Calculated properties

Within HISS, the (001) surface of Ti2Nb (I4/mmm) (17.5 Å film) is found to have an electron work function of 3.32 eV.

Within HISS, a (110)-cut slab of intermetallic WRu3Al2 (about 8 Å thick ({110} on the underlying cubic axes), with Ni for the outermost Al) is found to have an electron work function of 5.00 eV.

Within PBEsol, the (100) surface of yttrium iridium gallium silicide YIr2GaSi (No. 129) (8.1 Å film) is found to have an electron work function of 4.26 eV.

The (001) surface of lanthanum zinc oxide La4Zn2O (No. 139) (7.3 Å film) was studied in HSE06, where its electron work function equals 2.24 eV.

Within PBEsol, the (11-20) surface of iron silicide Fe5Si (No. 164) (5.9 Å film) is found to have an electron work function of 5.01 eV.

A (001)-cut slab of barium lanthanum oxide Ba2LaO3 (about 12 Å thick (on the ordered crystal's own axes), with Sr for the outermost Ba) was studied in MS-B86bl, where its electron work function equals 2.75 eV.

Within MS2, a 2D slab of hafnium telluride HfTe2 (No. 166) (1 layer) (remark: doubtful) is found to have an electron work function of 4.85 eV.

The (10-10) surface of BaPdIn (P-62m) (20.1 Å film) was studied in r²SCAN, where its electron work function equals 2.00 eV.

Within HSE06, the (110) surface of vanadium molybdenum silicide V2MoSi (No. 40) (7.7 Å film) is found to have an electron work function of 4.14 eV.

the intermetallic Pt5Sn(100) surface (No. 12) (4.2 Å film) was studied in PBEsol, where its electron work function equals 5.22 eV.

The (110) surface of manganese iron arsenide MnFeAs (No. 216) (3.8 Å film) was studied in r²SCAN (remark: doubtful), where its electron work function equals 3.76 eV.

The (10-10) surface of lanthanum silver antimonide LaAg3Sb2 (No. 164) (16.0 Å film) was studied in PBEsol, where its electron work function equals 4.23 eV.